Calculated properties

- rhombohedral GaCuPdBa in R3m, +3% isotropic strain within the (0001) plane: PBEsol (remark: without LO-TO splitting) highest optical phonon frequency at Γ 175 cm⁻¹
- cubic BiPd4Mn4Sb3 in P-43m: PBEsol (remark: without LO-TO splitting) highest optical phonon frequency at Γ 209 cm⁻¹
- rhombohedral calcium stannate (CaSnO3) in R3c: HSE06 (remark: without LO-TO splitting) highest optical phonon frequency at Γ 747 cm⁻¹
- cubic Sn8PtZn3 in Pm-3m: SevenNet-l3i5 (machine-learned potential) (remark: without LO-TO splitting) highest optical phonon frequency at Γ 139 cm⁻¹
- tetragonal HgPdYGe2 in I-4m2, at the lattice parameters of YPdZnGe2: MACE-MPA-0 (machine-learned potential) (remark: without LO-TO splitting) highest optical phonon frequency at Γ 316 cm⁻¹
- orthorhombic ZnHg2CdTeS3 in Amm2, [010], [001] shear strain component = +4.5%: GAM (remark: without LO-TO splitting) highest optical phonon frequency at Γ 259 cm⁻¹
- Sr3LaFe4C4 in I4mm: MACE-MPA-0 (machine-learned potential) (remark: without LO-TO splitting) highest optical phonon frequency at Γ 476 cm⁻¹
- monoclinic AlIn3N2As2 in Cm: PET-OMat-S (machine-learned potential) (remark: without LO-TO splitting) highest optical phonon frequency at Γ 570 cm⁻¹
- trigonal InBaO6I in P312: r2SCAN (remark: without LO-TO splitting) highest optical phonon frequency at Γ 694 cm⁻¹
- cubic YLaMg4 in F-43m: r2SCAN (remark: without LO-TO splitting) highest optical phonon frequency at Γ 318 cm⁻¹
- orthorhombic Sc4As3S in Cmmm, -1% isotropic strain within the (001) plane: r2SCAN (remark: without LO-TO splitting) highest optical phonon frequency at Γ 294 cm⁻¹
- alpha-tantalum hemicarbide in P-3m1, +0.8% isotropic strain within the (11-20) plane: MACE-MPA-0 (machine-learned potential) (remark: without LO-TO splitting) highest optical phonon frequency at Γ 565 cm⁻¹